niobium tungsten silicide Nb$_4$WSi (space group P4/mcc) / PBE / heat of formation -0.06 eV/atom
ordered Ge$_{0.5}$Si$_{0.5}$O$_2$ (space group P6$_3$), at 12 GPa / WC / m$_h$* (harmonic average over directions) 1.845 mₑ
AsSbSe2Te (space group R3m) / PBE+D3(BJ) / mean atomic volume 25.7 Å³ per atom
TaSTe (space group P$\bar{6}$m2) / HSEsol / computed band gap 0.00 eV